DFT results

GGA-PBE run on PdNi in P-3m1, -2% biaxial strain in the (0001) plane finished: magnetic moment = 0.5 μB per atom
r²SCAN run on A-Gd2O3, -3% uniaxial strain parallel to [11-20] finished: magnetic moment = 2.8 μB per atom
GGA-PBEsol run on rhombohedral InSbNi2O6 in R3 finished: magnetic moment = 0.0 μB per atom
GGA-PBE run on orthorhombic CdMnTe2 in Cmmm, biaxial ε∥ = +2%, (100) plane finished: magnetic moment = 0.0 μB per atom
PBE+U run on FeCoO4, ultrathin sheet, under an in-plane biaxial strain of +1% finished: magnetic moment = 0.8 μB per atom
WC run on monoclinic Zr2TaCo3 in Cm finished: magnetic moment = 0.2 μB per atom
DFT-LDA run on calcite-type FeBO3, +1.6% uniaxial strain parallel to [0001] (remark: not the ground state) finished: magnetic moment = 1.0 μB per atom
GGA-PBEsol run on MnPtNi2 in Pmm2, +1% biaxial strain in the (001) plane finished: magnetic moment = 1.3 μB per atom
r²SCAN run on cubic Cr3SbF12 in Im-3m finished: magnetic moment = 0.2 μB per atom
GGA-PBE run on MnNiZn2Te4 in Pmm2, +1% biaxial strain in the (001) plane (remark: doubtful: the k-mesh, or the interpolation on it, may be too coarse) finished: magnetic moment = 0.4 μB per atom
DFT-LDA run on BaMoP2O8 in C2/m, +2% uniaxial strain along [001], other dimensions held finished: magnetic moment = 0.2 μB per atom
GGA-PBE run on L10 NiFe in P4/mmm, biaxial ε∥ = +2%, (110) plane finished: magnetic moment = 1.6 μB per atom; vs expt.: unstrained Fe0.5Ni0.5 (alloy, Fm-3m): saturation moment per atom = 1.56 μB (single crystal, 300 K, disordered, volume magnetization)
SCAN run on rhombohedral LaFeO3 in R-3c, spins ferromagnetic finished: magnetic moment = 1.0 μB per atom; vs expt.: LaFeO3 (orthorhombic perovskite, Pnma): saturation moment per atom = 0.0088 μB (single crystal, in a saturating field, weak ferromagnetic moment of canted antiferromagnet)
r²SCAN run on cubic Sr2RuSnO6 in Fm-3m finished: magnetic moment = 0.2 μB per atom
MS2 run on rhombohedral La2TiFeO6 in R-3, biaxial ε∥ = -1%, (0001) plane finished: magnetic moment = 0.0 μB per atom
GGA-PBE run on kappa-phase Hf9Re4Co finished: magnetic moment = 0.0 μB per atom